Calculated properties

Calculations on a neutral native Cr interstitial (Cr_{i}) in CrMoC in P3m1, No. 156 (27-atom cell, μi = μi(pure element)) with r2SCAN meta-GGA yield a formation energy of 4.9 eV.
With DFT-LDA, we obtain for the (10-10) surface of Zr3Ti3SiAs2 in P-62m (17.9 Å film) (remark: doubtful: it includes the strain energy of another functional's geometry) an E_surf of 2.2 J m-2.